Computed values

LaYMo2N6 [Amm2], -0.75% biaxial strain in the (010) plane by DFT (PBEsol) -> calculated VBM–CBM gap 0.77 eV
cubic CuRhSnTi [#216] by DFT (r2SCAN) -> lowest optical-branch frequency at the BZ center (negative for an imaginary mode) 105.9 1/cm
tetragonal AlCZr [#129] by PET-MAD-S 1.6 (machine-learned potential) -> atomic volume 14.0 Å³ per atom
trigonal BaBiO<sub>6</sub>Pd [#149], on the lattice of BaPdSbO6 by SevenNet-0 (machine-learned potential) -> lowest optical-branch frequency at the BZ center (negative for an imaginary mode) 79.96 1/cm
trigonal Al<sub>3</sub>AsNP [#156] by DFT (r2SCAN) (remark: without LO-TO splitting) -> highest-frequency Γ mode without LO–TO splitting 694 1/cm
trigonal ordered Ga<sub>0.125</sub>Al<sub>0.875</sub>Sb [#156] by PET-OMAD-S (machine-learned potential) (remark: without LO-TO splitting) -> highest-frequency Γ mode without LO–TO splitting 319 1/cm
NiO2F2 [P-1], +1.2% uniaxial strain along [010] by MS-B86bl -> calculated VBM–CBM gap 1.02 eV
rhombohedral AlB<sub>5</sub>N<sub>6</sub> [#146] by mBJ -> calculated E<sub>g</sub>^dir 7.161 eV
orthorhombic OsP<sub>4</sub> [#20] by LDA+U -> θ<sub>D</sub>^el 554.8 K
ZrTaMn2 [Cmmm] by DFT (r2SCAN) -> calculated VBM–CBM gap 0.00 eV
trigonal Ac<sub>2</sub>AsBrH<sub>2</sub> [#164] by hybrid DFT (HSE06) -> calculated VBM–CBM gap 2.16 eV
antiperovskite OSnSr<sub>3</sub>, -0.8% uniaxial strain along [001] by MACE-MPA-0+D3(BJ) (machine-learned potential) -> strain-induced change in total energy 0.460 meV atom⁻¹, uniaxial tensile stress (negative in compression) -0.700 GPa